Simulation summary

[r²SCAN+rVV10] HNEt2 adsorbed on a free monolayer of MoS2, coverage 0.72 per nm², intact (remark: not checked against measurements): Ead (negative values indicate attraction to the surface) = -0.45 eV
[ωB97M-V//ωB97X-D3(BJ)] the gas-phase dissociative ionization e⁻ + Zn(CH2SiMe3)Cl → ZnCl⁺ + CH2SiMe3 + 2 e⁻ (remark: not checked against measurements): Eth (thermochemical, 0 K) = 12.13 eV
[DD-PBE0 on HSE06 geometries] monoclinic ZrO2 (P2_1/c), N at an interstitial site, charge 0, spin 1/2, about C1 symmetry (remark: this charge is never the stable one): total net spin on nitrogen atoms = 0.69 electrons, total net spin on oxygen atoms = 0.32 electrons, total net spin on zirconium atoms = -0.01 electrons
[transition-state theory on r²SCAN+rVV10] bare Ir(111) surface, reaction RuO4 → RuO3* + O*, 1.02 nm² cell, gas at 10 Pa (remark: this method missed its lab check on sticking probabilities; a higher saddle may lie on the way; a lower, reacted state exists; an upper limit; no saddle was found): log10 γ (γ = reaction probability per collision) at 250 °C = 0.0
[r²SCAN+rVV10] OSG (SiCOH) with a Si-CH2-Si to Si-O-Si ratio of 1:3 (Si32C16O48H32 cell), reaction Si-O + HBr → Si-Br + H-O of one molecule with one Si-O bond, at one 1.62 Å bond picked as typical, with the attacked Si bonded to 4 O, and the leaving O to 2 Si at an angle of 144° to the bond, in the product (remark: the glass is a bond-switching model; the attacked bond doesn't fully break): Si(attacked)–O(leaving) distance = 2.03 Å, Si(attacked)–Br(molecule) distance = 2.30 Å, distance between the Br of the molecule and the transferred H = 3.66 Å, d(O_leaving–H_transferred) = 0.99 Å
[HSE06 on r²SCAN+rVV10 geometries] monoclinic P21/c phase of HfO2 with 3.12% uncompensated vacancies on the O sublattice, clamped to the polar phase's (111) plane at -2% biaxial strain, in its own lowest orientation, Hf32O62 cell (remark: not checked against measurements; the monoclinic phase is strongly distorted): relative energy with respect to the ferroelectric Pca2_1 film = -21.8 meV per formula unit
[r²SCAN+rVV10] a free-standing (011) film of 5 cation layers cut from polar orthorhombic (Pmn21) HfO2, indexed on a 3.4 × 5.1 × 3.8 Å cell, with 1 × (F⁻ added on the positive face and O replaced by F on the negative face) per 43 Å² cell (remark: not checked against measurements; it may have no barrier to the lower form; only metastable): mean d(M–O_4c) at the P⁻ surface = 2.17 Å, ⟨q_Bader⟩ of O bound to 4 cations at the P− face = -1.33 e
[rev-vdW-DF2] the reaction CH3CCHCCH* → CH3CCH* + CHC* on Si-terminated NiSi2(111): C–C separation in the transition state of the bond undergoing scission = 2.22 Å, ν_imag of the transition state (magnitude, slab frozen) = 348 cm-1, net adsorbate charge at the transition state from Bader analysis = -2.68 e, ZPE(TS) − ZPE(reactant state) = -0.11 eV
[r²SCAN with HSE06 band edges] cubic GaP, P-site B, in the growth that favours it most, with chemical potentials relative to the elements of -0.2 eV for B and -1.05 eV for P (remark: not checked against measurements): formation energy E_f of the defect with charge 0 for a Fermi level at the top of the valence band = 3.12 eV, formation energy E_f of the defect with charge -1 for a Fermi level at the top of the valence band = 3.31 eV, formation energy E_f of the defect with charge -2 for a Fermi level at the top of the valence band = 3.85 eV, defect formation energy E^f for a mid-gap Fermi level = 1.59 eV
[transition-state theory on rev-vdW-DF2//r²SCAN+rVV10] bare W(110) surface, reaction HfCp(NMe2)3 → Hf(C5H5)(NMe2)2* + NMe2* (HfCp(NMe2)3 = (cyclopentadienyl)tris(dimethylamido)hafnium) at a full inhibitor layer of 1-hexyne (bound by BuCCH → C6H9* + ½ H2; 5.4 per nm²), less one molecule per cell,, 1.48 nm² cell, gas at 10 Pa (remark: not checked against measurements; from a constrained structure, not a true saddle; with estimated vibrations): log10[k(250 °C)/s⁻¹] for the adsorbed precursor state reacting = -50.5
[rev-vdW-DF2//r²SCAN+rVV10] hydroxylated α-Al2O3(0001) (15.3 bridging OH per nm²) with adsorbed H2O2, coverage 0.73 per nm², intact (remark: not checked against measurements): Ead (negative values indicate attraction to the surface) = -0.76 eV
[r²SCAN] amorphous InGaZnO4 (cooled at 270 K/ps), O atom (bonded to 2 In and 1 Ga; 3.69 Å from the defect) at interstitial H (charge +1; as a hydroxyl; nearest metals Zn at 2.5 Å, In at 2.8 Å, In at 2.8 Å, Ga at 3.0 Å and In at 3.1 Å) (remark: not checked against measurements; a learned potential made the glass; without the cell's charged background, about 0.2 eV higher per unit of positive charge; with the core hole its sign may differ): O 1s XPS binding energy shift (initial-state approximation) referenced to the mean of all O sites in the defect-free film = 0.14 eV, initial-state chemical shift of the O 1s XPS binding energy from the same atom's defect-free value = 0.07 eV
[r²SCAN + T-matrix and Boltzmann transport] wurtzite AlN, N-site O, charge +1, no free-carrier scattering, 1e20 defects/cm³ (remark: this method missed its lab check on dopants that give free carriers; the defect's scattering is probably a little low): ⟨τph-def⁻¹⟩ at 2 THz (IFC perturbation only) = 0.024 ns⁻¹, ⟨τph-def⁻¹⟩ at 3 THz (IFC perturbation only) = 0.15 ns⁻¹, ⟨τph-def⁻¹⟩ at 4 THz (IFC perturbation only) = 0.51 ns⁻¹, ⟨τph-def⁻¹⟩ at 6 THz (IFC perturbation only) = 3.3 ns⁻¹, ⟨τph-def⁻¹⟩ at 8 THz (IFC perturbation only) = 26 ns⁻¹, ⟨τph-def⁻¹⟩ at 12 THz (IFC perturbation only) = 24 ns⁻¹
[transition-state theory on ωB97M-V//PBE0-D3(BJ)] gas-phase reaction Si(OEt)4 + H2O → Si(OH)(OEt)3 + EtOH (remark: not checked against measurements; the barrier from the reactants' complex may be much higher): log10 of the pseudo-first-order rate constant in s⁻¹ at 100 Pa of co-reactant and 200 °C = -8.0, log10 of the pseudo-first-order rate constant in s⁻¹ at 100 Pa of co-reactant and 300 °C = -6.3, log10 of the pseudo-first-order rate constant in s⁻¹ at 100 Pa of co-reactant and 400 °C = -5.1
[rev-vdW-DF2//r²SCAN+rVV10] bare Cu(111) surface, reaction [C2H5O]* + MoCl5 → Cl* + [C2H5O]MoCl4* at a full inhibitor layer of ethanol (bound by EtOH → C2H5O* + ½ H2; 4.7 per nm²), 1.48 nm² cell (remark: not checked against measurements): reaction energy to the adsorbed products, relative to the separated reactants = -2.54 eV, reaction energy between isolated reactants and isolated products = -1.22 eV
[ωB97M-V//ωB97X-D3(BJ)] gaseous WI5⁻, triplet, anion of: tungsten pentaiodide (remark: the singlet is spin-contaminated, so the true gap is probably about twice this): singlet–triplet electronic energy gap (ES − ET) = 0.34 eV
[HSE06 ΔSCF] o-Hf0.5Zr0.5O2(100)/a-Al2O3 heterostructure, Zr atom (bonded to 7 O at 2.04 to 2.33 Å; 6.4 Å into the orthorhombic Hf0.5Zr0.5O2 from the interface) in a stack (remark: atoms' shifts narrowly missed their lab check; one small model of the interface; the alloy is an ordered stand-in): ΔBE(Zr 3d) vs. the o-Hf0.5Zr0.5O2 interior mean = 0.03 eV
[RPBE] hcp Ru (P63/mmc), W on Ru's site next to a vacancy of Ru, in the lowest form on its migration path (remark: a rival form or path lies close; the same calculation in PBEsol missed its lab check): relaxation volume ΔV_rel = -1.9 Å3
[rev-vdW-DF2 on r²SCAN+rVV10 geometries] amorphous SiN:H network in which H makes up 20% of the atoms (Si44N62H26 cell), reaction Si-N + NH3 → Si-NH2 + H-N of one molecule with one Si-N bond, at one 1.72 Å bond picked as typical, with the attacked Si bonded to 4 N, and the leaving N to 3 Si at angles of 123° and 147° to the bond (remark: barely checked against measurements; the glass is a bond-switching model; other bonds change too; probably about 0.2 eV too low, to judge by coupled cluster on molecules; the attacked bond doesn't fully break): TS energy (relative to the isolated molecule and bare glass) = 3.89 eV, activation energy Ea from the lowest-energy pre-reaction state at the bond = 3.99 eV
[HSE06 ΔSCF] amorphous HfO2 on amorphous InGaZnO4, mean line of the regular Ga atoms inside the amorphous InGaZnO4 in a stack (remark: one small model of the interface): Ga 2p binding energy relative to gas-phase GaCl3 (solid referenced to the valence band maximum of amorphous InGaZnO4, gas to the vacuum level) = -11.14 eV
[r²SCAN+rVV10] vertical heterostructure of anti-aligned WSe2 (bottom, AbA) and MoSe2 (top, BaB) monolayers, sites lettered from the bottom, anions in capitals, strained to a common lattice, in an applied vertical field D/ε0, positive upward, atoms held fixed, steps are vacuum above minus below, without the applied field's own drop (remark: not checked against measurements): electrostatic potential step at D/ε0 = 2 V/nm = 2183.8 mV
[transition-state theory on rev-vdW-DF2//r²SCAN+rVV10] bare Co(0001) surface, reaction HfCl4 → HfCl3* + Cl* at a full inhibitor layer of ethanol (bound by EtOH → C2H5O* + ½ H2; 5.4 per nm²), less one molecule per cell,, 1.47 nm² cell, gas at 10 Pa (remark: not checked against measurements; from a constrained structure, not a true saddle; the inhibitors move aside, over an unknown barrier; the reference layer relaxed to a lower form; the top may be a constrained point on the way into the layer; with estimated vibrations): log10[k(250 °C)/s⁻¹] for the adsorbed precursor state reacting = 8.6
[transition-state theory on rev-vdW-DF2//r²SCAN+rVV10] dehydrated amorphous SiO2 with 1.4 free OH groups per nm² and strained, exposed Si atoms, reaction SnCl4 → SnCl3* + Cl*, 1.45 nm² cell, gas at 10 Pa (remark: this method missed its lab check on sticking probabilities; an unconfirmed saddle; one patch of a glass that a learned potential made; the product can fall back, so it assumes a further step that takes 1 s; the slab has a lower form; with estimated vibrations): log10(net TOF / s⁻¹) at 150 °C, without competing reactions = -2.1, log10(net TOF / s⁻¹) at 250 °C, without competing reactions = -4.2, log10(net TOF / s⁻¹) at 350 °C, without competing reactions = -5.6, log10(net TOF / s⁻¹) at 450 °C, without competing reactions = -6.6
[r²SCAN] hexagonal La2O3 (P-3m1), interstitial Ni, in the lowest form on its migration path (remark: not checked against measurements): defect relaxation volume for q = 0 = 19.6 Å3
[r²SCAN with HSE06 band edges] β-SiC, Si-site Pt (remark: spin-orbit coupling matters here, and is left out; less sure for a partly filled d or f shell): E(2+/+) - E_VBM = 0.90 eV, E_CBM - E(2+/+) = 1.32 eV, E(+/0) - E_VBM = 1.40 eV, E_CBM - E(+/0) = 0.83 eV, E(0/-) - E_VBM = 1.89 eV, E_CBM - E(0/-) = 0.34 eV
[HSE06-D3//r²SCAN+rVV10] atomic O adsorbed on GaN(10-10), with one F on each top Ga and one H on each top N, coverage 1.01 per nm² (remark: not checked against measurements; a bond of the surface opens): Ead (negative values indicate attraction to the surface) = -2.04 eV, E_ads (vs. ½ O2) = 0.67 eV
[LAK] L21 Cu2TiAl, r2SCAN structure: mean Fermi velocity vF = 5.62 ×10⁵ m/s
[PBEsol ΔSCF on HSE06 geometries] a-Al2O3 on (-201)-oriented β-Ga2O3, Ga atom (bonded to 3 O at 1.78 to 1.81 Å and 1 F at 1.95 Å; bonded to the added F; 0.5 Å into the β-Ga2O3 from the interface) at an O vacancy with added F (charge +1; 1.1 Å into the β-Ga2O3 from the interface) in a stack (remark: atoms' shifts narrowly missed their lab check; one small model of the interface; the glass has partly ordered): Ga 2p core-level shift relative to the same atom in the defect-free structure = 0.96 eV, Ga 2p core-level shift in the initial-state approximation, with respect to the same atom in the absence of the defect = 0.92 eV, ΔEB^final(Ga 2p), screening term only, vs. the same atom without the defect = 0.04 eV
[RPBE//r²SCAN+rVV10] disordered RuO2 layer on Ru(0001), with 3.8 OH per nm² (a model of ruthenium's native oxide), reaction O-H* + MoOCl4 → O-MoOCl3* + HCl, 1.57 nm² cell (remark: r2SCAN+rVV10 missed its lab check on barriers; its electronic state is in doubt; one patch of a glass that a learned potential made; other bonds change too): ΔE‡ relative to the separated reactants = 1.18 eV
[r²SCAN+rVV10//rev-vdW-DF2] reaction RhF* + H* → Rh* + HF* on Si-terminated MnP-type RhSi(011) (axes b < a < c) (remark: the same calculation in rev-vdW-DF2 missed its lab check; a bond is so stretched that an adsorbate may be little more than its pieces; the saddle is only one stage's, and another may be higher; the barrier may be far too high, as the path may not begin at the reactant's lowest pose; the path may not begin at the reactant's pose; DFT didn't follow the whole path): activation barrier with respect to the separately adsorbed reactants = 1.14 eV
[optB88-vdW//rev-vdW-DF2] CH2NH2* → CH2* + NH2* on TiSi2(021) (C49, Si-term., a < c < b) (remark: the same calculation in rev-vdW-DF2 missed its lab check): forward barrier Ea,fwd, referenced to the adsorbed reactant = 1.49 eV
[HSE06 on r²SCAN+rVV10 geometries] P42/nmc tetragonal HfO2 containing 12.5% titanium on the metal sites, stress-free, one quasi-random Hf28Ti4O64 cell (remark: not checked against measurements; the tetragonal cell is distorted, and is tetragonal only on average): E_HOMO − E_HOMO(polar Pca2_1 phase), anion-aligned = -0.14 eV, ΔE_CBM vs polar Pca21 phase (anion alignment) = 0.18 eV